{"formula": "monoclinic Cs4O3Pb", "sg": "P21, #4", "xc": "r2SCAN+rVV10", "electrons per atom (filled shells, Cs 5p)": 5.9, "band centre from the valence band top (filled shells, Cs 5p) [eV]": -8.63, "electrons per atom (filled shells, Pb 6s)": 1.5, "band centre from the valence band top (filled shells, Pb 6s) [eV]": -6.26, "electrons per atom (filled shells, Pb 6p)": 1.5, "band centre from the valence band top (filled shells, Pb 6p) [eV]": -1.79}
{"formula": "monoclinic C4H9FeN2O2S", "sg": "C2/m, #12", "xc": "r2SCAN+rVV10", "electrons per atom (filled shells, C 2p)": 3.0, "band centre from the valence band top (filled shells, C 2p) [eV]": -4.74, "electrons per atom (filled shells, O 2p)": 3.9, "band centre from the valence band top (filled shells, O 2p) [eV]": -6.05, "electrons per atom (filled shells, S 3p)": 4.2, "band centre from the valence band top (filled shells, S 3p) [eV]": -2.98}
{"formula": "orthorhombic Ga4InTe7", "sg": "Pmn21, #31", "xc": "r2SCAN+rVV10", "electrons per atom (filled shells, Te 5s)": 1.7, "band centre from the valence band top (filled shells, Te 5s) [eV]": -10.93, "electrons per atom (filled shells, Te 5p)": 4.2, "band centre from the valence band top (filled shells, Te 5p) [eV]": -2.47}
{"formula": "BiCu3O2(SeO3)2Br", "sg": "Pmmn", "xc": "r2SCAN+U+rVV10", "electrons per atom (filled shells, Bi 6s)": 1.8, "band centre from the valence band top (filled shells, Bi 6s) [eV]": -8.45, "electrons per atom (filled shells, Bi 6p)": 1.2, "band centre from the valence band top (filled shells, Bi 6p) [eV]": -4.58, "electrons per atom (filled shells, Cu 3d)": 9.2, "band centre from the valence band top (filled shells, Cu 3d) [eV]": -3.65}